Simulation summary

proton-assisted ligand exchange of aqueous [WO2Cl(OH)(H2O)2] with Cl⁻ ([WO2Cl(OH)(H2O)2] + Cl⁻ + H⁺ ⇌ [WO2Cl2(H2O)2] + H2O) by ωB97M-V/SMD//B3LYP-D4 with no outer waters and a literature proton hydration energy (remark: not checked against measurements, and ωB97M-V/SMD's mean absolute error on binding constants is 8.1 log units) => decadic logarithm of Keq at 25 °C 0.7, standard Gibbs energy of reaction (ΔrG°) at 25 °C -3.9 kJ mol⁻¹